CuMg3O4 (I4/mmm, No. 139) was studied in r2SCAN, where its crystallographic density Dx equals 4.50 g/cm^3, its decomposition energy ΔEd (compound minus competing phases) equals 44 meV atom⁻¹ and its cohesive energy equals 4.93 eV per atom.

GdMgPd (P-62m, No. 189) was studied in r2SCAN, where its crystallographic density Dx equals 7.24 g/cm^3, its decomposition energy ΔEd (compound minus competing phases) equals -15 meV atom⁻¹, its cohesive energy equals 3.92 eV per atom and its Fermi-level density of states equals 0.64 per eV per atom.

Within r2SCAN, Li3Rh2Sn3 (R3m, No. 160) is found to have a crystallographic density Dx of 7.38 g/cm^3, a decomposition energy ΔEd (compound minus competing phases) of 20 meV atom⁻¹ and a Fermi-level density of states of 0.35 per eV per atom.

Within r2SCAN+U, HfTi2O6 (C2/m, No. 12) is found to have a crystallographic density Dx of 5.93 g/cm^3 and a decomposition energy ΔEd (compound minus competing phases) of 64 meV atom⁻¹.

B2 TiFe was studied in r2SCAN, where its crystallographic density Dx equals 6.77 g/cm^3 and its Fermi-level density of states equals 0.19 per eV per atom. Experiment gives it a density of 6.5 g/cm³ (CsCl type).

Na2Zn2Si2O7 (C2221, No. 20) was studied in r2SCAN, where its crystallographic density Dx equals 3.59 g/cm^3, its decomposition energy ΔEd (compound minus competing phases) equals 8 meV atom⁻¹ and its cohesive energy equals 5.05 eV per atom.

Within r2SCAN+rVV10, SiNF (Pmn21, No. 31) is found to have a crystallographic density Dx of 3.01 g/cm^3, a decomposition energy ΔEd (compound minus competing phases) of 13 meV atom⁻¹ and a cohesive energy of 5.71 eV per atom.

Within r2SCAN, cubic SrVO3 is found to have a crystallographic density Dx of 5.47 g/cm^3, a decomposition energy ΔEd (compound minus competing phases) of -15 meV atom⁻¹, a cohesive energy of 6.04 eV per atom and a Fermi-level density of states of 0.27 per eV per atom.

Sr3Ni4Zn4 (I-43m) was studied in r2SCAN, where its crystallographic density Dx equals 5.92 g/cm^3, its decomposition energy ΔEd (compound minus competing phases) equals 5 meV atom⁻¹, its cohesive energy equals 2.92 eV per atom and its Fermi-level density of states equals 0.79 per eV per atom.

RhPt5 (P4/mmm) (no spin) was studied in r2SCAN, where its crystallographic density Dx equals 19.85 g/cm^3, its cohesive energy equals 5.65 eV per atom and its Fermi-level density of states equals 1.785 per eV per atom.

Within r2SCAN, Ta5N6 (P63/mcm) is found to have a crystallographic density Dx of 13.53 g/cm^3, a decomposition energy ΔEd (compound minus competing phases) of 17 meV atom⁻¹, a cohesive energy of 7.50 eV per atom and a Fermi-level density of states of 0.35 per eV per atom.

Within r2SCAN, Mo3B2 (P4/mbm, No. 127) is found to have a crystallographic density Dx of 9.04 g/cm^3, a decomposition energy ΔEd (compound minus competing phases) of 19 meV atom⁻¹, a cohesive energy of 6.24 eV per atom and a Fermi-level density of states of 0.47 per eV per atom. Experiment gives it a density of 9.08 g/cm³ (X-ray density from lattice constants).

Within r2SCAN, PdCdSb (F-43m, No. 216) is found to have a crystallographic density Dx of 8.61 g/cm^3, a decomposition energy ΔEd (compound minus competing phases) of -31 meV atom⁻¹, a cohesive energy of 2.95 eV per atom and a Fermi-level density of states of 0.34 per eV per atom.

CaLuMn4Si4 (P4/mmm) was studied in r2SCAN, where its crystallographic density Dx equals 5.41 g/cm^3, its decomposition energy ΔEd (compound minus competing phases) equals 19 meV atom⁻¹, its cohesive energy equals 4.33 eV per atom and its Fermi-level density of states equals 0.55 per eV per atom.

Sr6HfSe8 (Fm-3m) was studied in r2SCAN+rVV10, where its crystallographic density Dx equals 4.75 g/cm^3, its decomposition energy ΔEd (compound minus competing phases) equals 24 meV atom⁻¹ and its cohesive energy equals 4.86 eV per atom.

Ca3Mo2O7 (Cc) was studied in r2SCAN+U+rVV10, where its crystallographic density Dx equals 4.66 g/cm^3 and its decomposition energy ΔEd (compound minus competing phases) equals 15 meV atom⁻¹.

Li2WTcO6 (R3, No. 146) was studied in r2SCAN+U, where its crystallographic density Dx equals 6.44 g/cm^3.

Within r2SCAN, MgZr3Fe8 (R3m, No. 160) is found to have a crystallographic density Dx of 7.06 g/cm^3, a decomposition energy ΔEd (compound minus competing phases) of 27 meV atom⁻¹, a cohesive energy of 4.80 eV per atom and a Fermi-level density of states of 0.49 per eV per atom.

Within r2SCAN+rVV10, MgSO4·H2O (C2/c, No. 15) is found to have a crystallographic density Dx of 2.64 g/cm^3, a decomposition energy ΔEd (compound minus competing phases) of -26 meV atom⁻¹ and a cohesive energy of 4.49 eV per atom. Measurements on MgSO4·H2O (C2/c) find a density of 2.571 g/cm³ (kieserite, X-ray).

Within r2SCAN, Ti3Co5 (Cmmm, No. 65) is found to have a crystallographic density Dx of 7.23 g/cm^3, a decomposition energy ΔEd (compound minus competing phases) of 28 meV atom⁻¹, a cohesive energy of 4.99 eV per atom and a Fermi-level density of states of 0.45 per eV per atom.

Ca(OH)Cl (P63mc, No. 186) was studied in r2SCAN+rVV10, where its crystallographic density Dx equals 2.46 g/cm^3, its decomposition energy ΔEd (compound minus competing phases) equals -65 meV atom⁻¹ and its cohesive energy equals 4.58 eV per atom.

VFeP (Pnma, No. 62) was studied in r2SCAN, where its crystallographic density Dx equals 6.77 g/cm^3, its decomposition energy ΔEd (compound minus competing phases) equals -75 meV atom⁻¹, its cohesive energy equals 4.95 eV per atom and its Fermi-level density of states equals 0.24 per eV per atom.

Within r2SCAN+rVV10, Ge3As2Te6 (R-3m, No. 166) is found to have a crystallographic density Dx of 6.29 g/cm^3, a decomposition energy ΔEd (compound minus competing phases) of 32 meV atom⁻¹ and a cohesive energy of 3.02 eV per atom. When it is measured, the density is 6.29 g/cm³ (trigonal, X-ray density).

Cu4ZnAl (C2/m, No. 12) was studied in r2SCAN, where its crystallographic density Dx equals 7.85 g/cm^3, its decomposition energy ΔEd (compound minus competing phases) equals 25 meV atom⁻¹, its cohesive energy equals 3.59 eV per atom and its Fermi-level density of states equals 0.26 per eV per atom.

Within r2SCAN+U, CaV2O4 (Fddd, No. 70) is found to have a crystallographic density Dx of 4.07 g/cm^3 and a decomposition energy ΔEd (compound minus competing phases) of 77 meV atom⁻¹.

Within r2SCAN, pyrite-type NiS2 (Pa-3) is found to have a crystallographic density Dx of 4.42 g/cm^3 and a cohesive energy of 3.95 eV per atom. When NiS2 (Pa-3) is measured, the density is 4.45 g/cm³ (pycnometry).

Within r2SCAN, Ti6PdHg (Pm-3, No. 200) is found to have a crystallographic density Dx of 7.39 g/cm^3, a decomposition energy ΔEd (compound minus competing phases) of 10 meV atom⁻¹, a cohesive energy of 4.31 eV per atom and a Fermi-level density of states of 1.04 per eV per atom.

Al2GeS (I-42d) was studied in r2SCAN, where its crystallographic density Dx equals 3.02 g/cm^3, its decomposition energy ΔEd (compound minus competing phases) equals 41 meV atom⁻¹ and its cohesive energy equals 4.01 eV per atom.

Within r2SCAN+rVV10, KGe3As3 (Pnma, No. 62) is found to have a crystallographic density Dx of 4.51 g/cm^3, a decomposition energy ΔEd (compound minus competing phases) of 13 meV atom⁻¹ and a cohesive energy of 3.43 eV per atom.

Within r2SCAN+rVV10, Ag2GeS3 (Cmc21, No. 36) is found to have a crystallographic density Dx of 4.85 g/cm^3, a decomposition energy ΔEd (compound minus competing phases) of 13 meV atom⁻¹ and a cohesive energy of 3.55 eV per atom. Experimentally, it has a density of 4.82 g/cm³ (orthorhombic, experimental).

Within r2SCAN, CaCoC2 (Amm2, No. 38) is found to have a crystallographic density Dx of 4.06 g/cm^3, a decomposition energy ΔEd (compound minus competing phases) of 57 meV atom⁻¹, a cohesive energy of 5.63 eV per atom and a Fermi-level density of states of 0.12 per eV per atom.

Within r2SCAN, Co2B (I4/mcm, No. 140) is found to have a crystallographic density Dx of 8.29 g/cm^3, a decomposition energy ΔEd (compound minus competing phases) of 8 meV atom⁻¹, a cohesive energy of 5.37 eV per atom and a Fermi-level density of states of 0.40 per eV per atom. When it is measured, the density is 8100 kg/m³.